DFT results

crystal	system	functional	remark	result
reaction Ir(acac)(CO)2* + O* → Ir(acac)(CO)* + CO2* on Ir(111) precovered with 5.0 O per nm²	1.61 nm² cell, acac: acetylacetonate	harmonic transition-state theory on RPBE//rev-vdW-DF2	the barrier may be too high, as the path starts above the reactants' lowest state; the barrier may be too low, as DFT didn't follow the whole path; DFT didn't follow the whole path; may be too fast, as any rise to the separated fragments isn't counted	log10 k$_{fwd}$ (s⁻¹ per site, unit coverages) at 200 °C -12.9; log10 k$_{fwd}$ (s⁻¹ per site, unit coverages) at 300 °C -8.7; log10 k$_{fwd}$ (s⁻¹ per site, unit coverages) at 400 °C -5.7
the reaction CH3CH2OH* + F* → CH3CH2O* + HF* on Ru(0001)	-	harmonic transition-state theory on rev-vdW-DF2	this method missed its lab check on barriers; a lower minimum lies just before the saddle	log10 k$_{fwd}$ (s⁻¹ per site, unit coverages) at 200 °C 11.8; log10 k$_{fwd}$ (s⁻¹ per site, unit coverages) at 300 °C 12.0; log10 k$_{fwd}$ (s⁻¹ per site, unit coverages) at 400 °C 12.2
MoHO$_{2}$F* + H* → MoO$_{2}$F* + H$_{2}$* on Mo(110)	-	harmonic transition-state theory on RPBE//rev-vdW-DF2	only an estimate, as no saddle converged	log10 k$_{fwd}$ (s⁻¹ per site, unit coverages) at 200 °C -3.7; log10 k$_{fwd}$ (s⁻¹ per site, unit coverages) at 300 °C -0.6; log10 k$_{fwd}$ (s⁻¹ per site, unit coverages) at 400 °C 1.6; log10(k$_{rev}$/s⁻¹) at 300 °C, per site at unit coverages 5.1
the reaction chd* → cyclo[CH2CHCHCHCHCH]* + H* on Rh(111)	chd: 1,3-cyclohexadiene	harmonic transition-state theory on rev-vdW-DF2	this method missed its lab check on barriers; the saddle is mainly another motion than the bond's breaking	log10 k$_{f}$(200 °C) in s⁻¹ 10.2; log10 k$_{f}$(300 °C) in s⁻¹ 10.7; log10 k$_{f}$(400 °C) in s⁻¹ 11.1; log10(k$_{rev}$/s⁻¹) at 300 °C, per site at unit coverages 4.3; log10 of the reaction probability per incident gas molecule at 300 °C 0.0
decomposition of adsorbed SiHN(C(CH$_{3}$)(NCH$_{3}$))(CH$_{3}$) to adsorbed SiN(C(CH$_{3}$)(NCH$_{3}$))(CH$_{3}$) and adsorbed H over Ni-terminated δ-Ni$_{2}$Si(100) (indexed with b < a < c)	-	harmonic transition-state theory on optB88-vdW//rev-vdW-DF2	the same calculation in rev-vdW-DF2 missed its lab check on barriers; the surface itself rearranges	log10 k$_{f}$(200 °C) in s⁻¹ 13.0; log10 k$_{f}$(300 °C) in s⁻¹ 13.1; log10 k$_{f}$(400 °C) in s⁻¹ 13.1; log10(k$_{rev}$/s⁻¹) at 300 °C, per site at unit coverages 12.2
*BHN(C(CH$_{3}$)(NCH(CH$_{3}$)$_{2}$))(CH(CH$_{3}$)$_{2}$) → *iPr-amd + *BH step on cobalt (0001)	iPr-amd: N,N'-diisopropylacetamidinate	harmonic transition-state theory on RPBE//rev-vdW-DF2	-	log10 k$_{f}$(200 °C) in s⁻¹ -4.1; log10 k$_{f}$(300 °C) in s⁻¹ -1.2; log10 k$_{f}$(400 °C) in s⁻¹ 0.9; log10(k$_{rev}$/s⁻¹) at 300 °C, per site at unit coverages 6.9
the reaction CH3C(CH2)CH2* → CH3C(CH)CH2* + H* on Al/Ni-terminated NiAl(110)	-	harmonic transition-state theory on optB88-vdW//rev-vdW-DF2	the same calculation in rev-vdW-DF2 missed its lab check on barriers	log10 k$_{f}$(200 °C) in s⁻¹ 3.5; log10 k$_{f}$(300 °C) in s⁻¹ 5.0; log10 k$_{f}$(400 °C) in s⁻¹ 6.1; log10(k$_{rev}$/s⁻¹) at 300 °C, per site at unit coverages 6.8
surface reaction SiOC(CH$_{3}$)(CHC(CH$_{3}$)(O))(ads) → acac(ads) + Si(ads) on Ni(111)	acac: acetylacetonate	harmonic transition-state theory on RPBE//rev-vdW-DF2	-	log10 k$_{f}$(200 °C) in s⁻¹ 5.3; log10 k$_{f}$(300 °C) in s⁻¹ 6.7; log10 k$_{f}$(400 °C) in s⁻¹ 7.6; log10(k$_{rev}$/s⁻¹) at 300 °C, per site at unit coverages 10.1
reaction Co(NO)* → Co* + NO* on Si-terminated CoSi2(111) precovered with 2.7 Co per nm²	1.12 nm² of surface per periodic cell	harmonic transition-state theory on rev-vdW-DF2	this method missed its lab check on clean surfaces' barriers; the program warned about an electronic state	log10 k$_{f}$(200 °C) in s⁻¹ -2.4; log10 k$_{f}$(300 °C) in s⁻¹ 0.3; log10 k$_{f}$(400 °C) in s⁻¹ 2.2; log10(k$_{rev}$/s⁻¹) at 300 °C, per site at unit coverages -0.4
elementary step CH$_{3}$CHC* → CH$_{2}$CHC* + H* on the Si-terminated (011) surface of IrSi (axes b < a < c)	-	harmonic transition-state theory on rev-vdW-DF2	this method missed its lab check on barriers	log10 k$_{f}$(200 °C) in s⁻¹ 3.3; log10 k$_{f}$(300 °C) in s⁻¹ 4.9; log10 k$_{f}$(400 °C) in s⁻¹ 6.1; log10(k$_{rev}$/s⁻¹) at 300 °C, per site at unit coverages 4.1
CH$_{3}$N(C)CHCH$_{2}$N(CH$_{2}$)CH$_{2}$* → CH$_{3}$N(C)CHCH$_{2}$* + CH$_{2}$NCH$_{2}$* on Al/Co-terminated CoAl(110)	-	harmonic transition-state theory on rev-vdW-DF2	this method missed its lab check on barriers	log10 k$_{f}$(200 °C) in s⁻¹ 4.0; log10 k$_{f}$(300 °C) in s⁻¹ 5.7; log10 k$_{f}$(400 °C) in s⁻¹ 6.9; log10(k$_{rev}$/s⁻¹) at 300 °C, per site at unit coverages -1.0
reaction (Cp)* → CHCHCHCHCH* on Si-terminated C49-TiSi2(021) (axes a < c < b)	-	harmonic transition-state theory on rev-vdW-DF2	this method missed its lab check on barriers	log10 k$_{f}$(200 °C) in s⁻¹ 4.2; log10 k$_{f}$(300 °C) in s⁻¹ 5.6; log10 k$_{f}$(400 °C) in s⁻¹ 6.6; common logarithm of the rate constant of the back reaction in s⁻¹ at 300 °C 4.4
Mo(HF)(NH)F$_{2}$_ads → Mo(NH)F$_{2}$_ads + HF_ads on Mo$_{2}$N(001) (β phase, Mo/N surface termination)	-	harmonic transition-state theory on r2SCAN+rVV10//rev-vdW-DF2	the same calculation in rev-vdW-DF2 missed its lab check on barriers	log10 k$_{f}$(200 °C) in s⁻¹ 7.6; log10 k$_{f}$(300 °C) in s⁻¹ 8.6; log10 k$_{f}$(400 °C) in s⁻¹ 9.4; log10(k$_{rev}$/s⁻¹) at 300 °C, per site at unit coverages 4.6
surface decomposition of CH$_{3}$CHCH$_{2}$N(CH$_{3}$)CH$_{3}$* to CH$_{3}$CHCHN(CH$_{3}$)CH$_{3}$* + H* on the Al termination of θ-CuAl$_{2}$(001)	-	harmonic transition-state theory on r2SCAN+rVV10//rev-vdW-DF2	the same calculation in rev-vdW-DF2 missed its lab check on barriers	log10 k$_{f}$(200 °C) in s⁻¹ -0.2; log10 k$_{f}$(300 °C) in s⁻¹ 2.3; log10 k$_{f}$(400 °C) in s⁻¹ 4.1; log10(k$_{rev}$/s⁻¹) at 300 °C, per site at unit coverages 4.5
reaction TaHCp2* → TaCp2* + H* on Si-terminated TaSi2(10-12)	-	harmonic transition-state theory on r2SCAN+rVV10//rev-vdW-DF2	the same calculation in rev-vdW-DF2 missed its lab check on barriers; the barrier may be too low, as DFT didn't follow the whole path; the barrier may be far too high, as the path may not begin at the reactant's lowest pose	log10 k$_{f}$(200 °C) in s⁻¹ 4.3; log10 k$_{f}$(300 °C) in s⁻¹ 5.7; log10 k$_{f}$(400 °C) in s⁻¹ 6.8; log10(k$_{rev}$/s⁻¹) at 300 °C, per site at unit coverages 5.7
splitting of chemisorbed CO$_{2}$ into adsorbed CO and an oxygen adatom on Si-terminated NbSi$_{2}$(10$\bar{1}$2)	-	harmonic transition-state theory on optB88-vdW//rev-vdW-DF2	the same calculation in rev-vdW-DF2 missed its lab check on barriers; the surface itself rearranges	log10 k$_{f}$(200 °C) in s⁻¹ 10.8; log10 k$_{f}$(300 °C) in s⁻¹ 11.1; log10 k$_{f}$(400 °C) in s⁻¹ 11.4; log10(k$_{rev}$/s⁻¹) at 300 °C, per site at unit coverages -3.3